We ran HSE06 + spin-orbit coupling on holes in the valence band of La2SiO5 [#15] (remark: The holes are so heavy that they may hop rather than move in bands, which the calculation assumes) and found that its peak thermoelectric power factor per relaxation time at 300 K is 6.5 ×10¹⁰ W/(m K² s), its peak thermoelectric power factor per relaxation time at 600 K is 8.4 ×10¹⁰ W/(m K² s) and its peak thermoelectric power factor per relaxation time at 900 K is 9.1 ×10¹⁰ W/(m K² s). When holes in the valence band of AlSm3C [#221] is calculated with hybrid DFT (HSE06), the peak thermoelectric power factor per relaxation time at 300 K is 22 ×10¹⁰ W/(m K² s), the peak thermoelectric power factor per relaxation time at 600 K is 52 ×10¹⁰ W/(m K² s) and the peak thermoelectric power factor per relaxation time at 900 K is 58 ×10¹⁰ W/(m K² s). When electrons in γ-In2Se3 [P61] is calculated with HSE06 + spin-orbit coupling, the peak thermoelectric power factor per relaxation time at 300 K is 1.6 ×10¹⁰ W/(m K² s). When electron carriers in orthorhombic-I ZrO2 is calculated with HSE06 + spin-orbit coupling, the peak thermoelectric power factor per relaxation time at 600 K is 19 ×10¹⁰ W/(m K² s) and the peak thermoelectric power factor per relaxation time at 900 K is 27 ×10¹⁰ W/(m K² s). We ran HSE06 + spin-orbit coupling on holes in Zr3N4 [Pnma] and found that its maximum power factor per unit relaxation time (PF/τ) for Seebeck magnitudes ≥ 100 μV/K at 600 K is 12 ×10¹⁰ W/(m K² s). We ran r2SCAN + spin-orbit coupling on holes in BaCa2In6O12 [P-6] (remark: The holes are so heavy that they may hop rather than move in bands, which the calculation assumes) and found that its peak thermoelectric power factor per relaxation time at 300 K is 15 ×10¹⁰ W/(m K² s) and its peak thermoelectric power factor per relaxation time at 600 K is 18 ×10¹⁰ W/(m K² s). We ran HSE06 + spin-orbit coupling on holes in monoclinic NiP2 [C2/c] and found that its peak thermoelectric power factor per relaxation time at 300 K is 17 ×10¹⁰ W/(m K² s), its peak thermoelectric power factor per relaxation time at 600 K is 56 ×10¹⁰ W/(m K² s) and its peak thermoelectric power factor per relaxation time at 900 K is 94 ×10¹⁰ W/(m K² s). We ran HSE06 + spin-orbit coupling on holes in the valence band of monoclinic double perovskite NbInSr2O6 and found that its peak thermoelectric power factor per relaxation time at 300 K is 26 ×10¹⁰ W/(m K² s), its peak thermoelectric power factor per relaxation time at 600 K is 34 ×10¹⁰ W/(m K² s) and its peak thermoelectric power factor per relaxation time at 900 K is 36 ×10¹⁰ W/(m K² s). We ran r2SCAN + spin-orbit coupling on electron carriers in InBi3S6 [#160] (remark: The undoped crystal's own electrons and holes change the coefficient by 10 μV/K or more up to 10¹⁹ per cm³ at 900 K, and the second set's often at heavier doping and lower temperature too. Those values hang on the gap, and on giving electrons and holes the same relaxation time. r2SCAN usually makes a gap too narrow. HSE06 gives these bands a gap of 0.81 eV) and found that its maximum power factor per unit relaxation time (PF/τ) for Seebeck magnitudes ≥ 100 μV/K at 900 K is 8.6 ×10¹⁰ W/(m K² s). When electron carriers in PtGeS3 [#12] is calculated with r2SCAN + spin-orbit coupling, the peak thermoelectric power factor per relaxation time at 600 K is 30 ×10¹⁰ W/(m K² s) and the peak thermoelectric power factor per relaxation time at 900 K is 48 ×10¹⁰ W/(m K² s). When holes in the valence band of ZnCaOS [#186] is calculated with HSE06 + spin-orbit coupling, the peak thermoelectric power factor per relaxation time at 300 K is 9.7 ×10¹⁰ W/(m K² s), the peak thermoelectric power factor per relaxation time at 600 K is 27 ×10¹⁰ W/(m K² s) and the peak thermoelectric power factor per relaxation time at 900 K is 46 ×10¹⁰ W/(m K² s). When holes in the valence band of Sb4S3 [#166] is calculated with r2SCAN + spin-orbit coupling (remark: The undoped crystal's own electrons and holes change the coefficient by 10 μV/K or more up to 10²⁰ per cm³ at 300 K, up to 10²¹ at 600 K and up to 10²¹ at 900 K, and the second set's often at heavier doping and lower temperature too. Those values, of which some even have their sign reversed, hang on the overlap, and on giving electrons and holes the same relaxation time. r2SCAN can close a real gap. HSE06 gives these bands no gap), the peak thermoelectric power factor per relaxation time at 300 K is 2.6 ×10¹⁰ W/(m K² s), the peak thermoelectric power factor per relaxation time at 600 K is 4.2 ×10¹⁰ W/(m K² s) and the peak thermoelectric power factor per relaxation time at 900 K is 2.3 ×10¹⁰ W/(m K² s). When holes in the valence band of Ba2UO10P2 [#2] is calculated with HSE06 + spin-orbit coupling (remark: The holes are so heavy that they may hop rather than move in bands, which the calculation assumes), the peak thermoelectric power factor per relaxation time at 600 K is 2.1 ×10¹⁰ W/(m K² s) and the peak thermoelectric power factor per relaxation time at 900 K is 2.7 ×10¹⁰ W/(m K² s). We ran HSE06 + spin-orbit coupling on electron carriers in Sb2Te5 [#12] and found that its peak thermoelectric power factor per relaxation time at 600 K is 30 ×10¹⁰ W/(m K² s) and its peak thermoelectric power factor per relaxation time at 900 K is 52 ×10¹⁰ W/(m K² s). When electrons in Bi2Sn3Te2S4 [R-3m] is calculated with HSE06 + spin-orbit coupling, the maximum power factor per unit relaxation time (PF/τ) for Seebeck magnitudes ≥ 100 μV/K at 300 K is 1.5 ×10¹⁰ W/(m K² s), the maximum power factor per unit relaxation time (PF/τ) for Seebeck magnitudes ≥ 100 μV/K at 600 K is 5.5 ×10¹⁰ W/(m K² s) and the maximum power factor per unit relaxation time (PF/τ) for Seebeck magnitudes ≥ 100 μV/K at 900 K is 27 ×10¹⁰ W/(m K² s). We ran HSE06 + spin-orbit coupling on electron carriers in HfMgF6 [#225] and found that its peak thermoelectric power factor per relaxation time at 300 K is 3.2 ×10¹⁰ W/(m K² s), its peak thermoelectric power factor per relaxation time at 600 K is 9.1 ×10¹⁰ W/(m K² s) and its peak thermoelectric power factor per relaxation time at 900 K is 16 ×10¹⁰ W/(m K² s). We ran r2SCAN + spin-orbit coupling on holes in the valence band of Al4Y2Sr6O15 [#5] (remark: The holes are so heavy that they may hop rather than move in bands, which the calculation assumes) and found that its peak thermoelectric power factor per relaxation time at 300 K is 4.6 ×10¹⁰ W/(m K² s), its peak thermoelectric power factor per relaxation time at 600 K is 5.7 ×10¹⁰ W/(m K² s) and its peak thermoelectric power factor per relaxation time at 900 K is 6.0 ×10¹⁰ W/(m K² s). We ran HSE06 + spin-orbit coupling on holes in HfTe5 [Cmcm] and found that its peak thermoelectric power factor per relaxation time at 300 K is 10 ×10¹⁰ W/(m K² s). We ran r2SCAN + spin-orbit coupling on electrons in Y2ZnS4 [Pnma] and found that its peak thermoelectric power factor per relaxation time at 900 K is 37 ×10¹⁰ W/(m K² s). We ran r2SCAN + spin-orbit coupling on holes in BS2 [P21/c] and found that its peak thermoelectric power factor per relaxation time at 600 K is 23 ×10¹⁰ W/(m K² s) and its peak thermoelectric power factor per relaxation time at 900 K is 27 ×10¹⁰ W/(m K² s). When electron carriers in Ga4CdSb4S [#160] is calculated with HSE06 + spin-orbit coupling, the peak thermoelectric power factor per relaxation time at 300 K is 5.6 ×10¹⁰ W/(m K² s) and the peak thermoelectric power factor per relaxation time at 600 K is 21 ×10¹⁰ W/(m K² s). When holes in Sr3ZnTa2O9 [P-3m1] is calculated with HSE06 + spin-orbit coupling, the peak thermoelectric power factor per relaxation time at 300 K is 55 ×10¹⁰ W/(m K² s), the peak thermoelectric power factor per relaxation time at 600 K is 97 ×10¹⁰ W/(m K² s) and the peak thermoelectric power factor per relaxation time at 900 K is 110 ×10¹⁰ W/(m K² s). When electron carriers in W3Te2Se4 [#187] is calculated with HSE06 + spin-orbit coupling, the maximum power factor per unit relaxation time (PF/τ) for Seebeck magnitudes ≥ 100 μV/K at 600 K is 28 ×10¹⁰ W/(m K² s). We ran HSE06 + spin-orbit coupling on holes in the valence band of Sb4O5Cl2 [#14] and found that its peak thermoelectric power factor per relaxation time at 300 K is 7.7 ×10¹⁰ W/(m K² s), its peak thermoelectric power factor per relaxation time at 600 K is 18 ×10¹⁰ W/(m K² s) and its peak thermoelectric power factor per relaxation time at 900 K is 29 ×10¹⁰ W/(m K² s). When electron carriers in La4SiO8 [#62] is calculated with r2SCAN + spin-orbit coupling (remark: The electrons are so heavy that they may hop rather than move in bands, which the calculation assumes), the peak thermoelectric power factor per relaxation time at 300 K is 9.5 ×10¹⁰ W/(m K² s), the peak thermoelectric power factor per relaxation time at 600 K is 15 ×10¹⁰ W/(m K² s) and the peak thermoelectric power factor per relaxation time at 900 K is 16 ×10¹⁰ W/(m K² s). When holes in Mg2V2O7 [C2/c] is calculated with HSE06 + spin-orbit coupling (remark: The holes are so heavy that they may hop rather than move in bands, which the calculation assumes), the peak thermoelectric power factor per relaxation time at 600 K is 12 ×10¹⁰ W/(m K² s) and the peak thermoelectric power factor per relaxation time at 900 K is 13 ×10¹⁰ W/(m K² s). When holes in the valence band of SiP2O7 [#176] is calculated with r2SCAN + spin-orbit coupling, the peak thermoelectric power factor per relaxation time at 300 K is 24 ×10¹⁰ W/(m K² s), the peak thermoelectric power factor per relaxation time at 600 K is 37 ×10¹⁰ W/(m K² s) and the peak thermoelectric power factor per relaxation time at 900 K is 39 ×10¹⁰ W/(m K² s). When holes in Ca5Te4S [Immm] is calculated with r2SCAN + spin-orbit coupling, the maximum power factor per unit relaxation time (PF/τ) for Seebeck magnitudes ≥ 100 μV/K at 600 K is 9.3 ×10¹⁰ W/(m K² s). We ran r2SCAN + spin-orbit coupling on electron carriers in BiBa4SbO [#107] (remark: The undoped crystal's own electrons and holes change the coefficient by 10 μV/K or more up to 10¹⁸ per cm³ at 900 K, and the second set's often at heavier doping and lower temperature too. Those values hang on the gap, and on giving electrons and holes the same relaxation time. r2SCAN usually makes a gap too narrow. HSE06 gives these bands a gap of 0.70 eV) and found that its peak thermoelectric power factor per relaxation time at 600 K is 16 ×10¹⁰ W/(m K² s) and its peak thermoelectric power factor per relaxation time at 900 K is 29 ×10¹⁰ W/(m K² s). When electron carriers in InLaF6 [#225] is calculated with HSE06 + spin-orbit coupling, the peak thermoelectric power factor per relaxation time at 300 K is 3.4 ×10¹⁰ W/(m K² s), the peak thermoelectric power factor per relaxation time at 600 K is 9.3 ×10¹⁰ W/(m K² s) and the peak thermoelectric power factor per relaxation time at 900 K is 16 ×10¹⁰ W/(m K² s). We ran r2SCAN + spin-orbit coupling on electron carriers in HfC2N4 [#60] and found that its peak thermoelectric power factor per relaxation time at 900 K is 34 ×10¹⁰ W/(m K² s). We ran r2SCAN + spin-orbit coupling on holes in the valence band of alpha-AlAsO4 (remark: The holes are so heavy that they may hop rather than move in bands, which the calculation assumes) and found that its peak thermoelectric power factor per relaxation time at 300 K is 12 ×10¹⁰ W/(m K² s) and its peak thermoelectric power factor per relaxation time at 900 K is 15 ×10¹⁰ W/(m K² s).